DFT results

At the DFT (PBEsol) level, VNbIr2O8 (space group #47) shows a cell volume per atom of 10.7 A^3/atom. At the DFT-LDA level, RhMo3 (space group #223) (+1.5% isotropic strain within the (110) plane) shows a DOS near EF (about ±0.2 eV) of 1.332 states/eV per atom. At the DFT (PBEsol) level, cubic TaPb2ScO6 (space group #225) shows a cell volume per atom of 13.3 A^3/atom. At the DFT (r2SCAN) level, Al2Ca2O5 (space group #71) (same cell size and shape as Sr2Al2O5) (remark: doubtful) shows a directional harmonic mean hole mass ⟨1/mh*⟩⁻¹ of 1.761 mₑ. At the DFT (PBEsol) level, Pd3Cu3V2 (space group #69) shows a lowest zone-center optical phonon frequency (negative if imaginary) of 83.55 cm-1. According to TASK, ordered Mg2Si0.5Ge0.5O4 (space group #216) has a computed smallest direct gap of 6.048 eV. According to r²SCAN+D3(BJ), ReNbZr2S8 (space group #44) has a DOS near EF (about ±0.4 eV) of 0.303 states/eV per atom. According to HSE12, Zn3STe2 (space group #156) has a computed band-gap energy of 1.55 eV. According to DFT (PBEsol), Cu4IrTi (space group #216) has a computed band-gap energy of 0.00 eV. According to DFT-LDA, Se (space group Pm-3m) (at 1.5 GPa) has a DOS near EF (about ±0.2 eV) of 0.487 states/eV per atom and a mean Fermi speed of 16.33 10⁵ m/s. At the PET-MAD-S 1.6 (machine-learned potential) level, AgGaSe2 (space group P3m1) shows a formation energy from the elements of -0.38 eV/atom. Measurements on AgGaSe2 (I-42d) find a formation enthalpy of -239.4 kJ/mol, or -0.6203 eV/atom (298 K, EMF). At the hybrid DFT (HSE06) level, GaPd6Ca2 (space group #12) shows a computed band-gap energy of 0.00 eV.